Computed values

NaPaO3 (R-3)
functional: HSE06 hybrid DFT
calculated lowest direct bandgap: 5.40 eV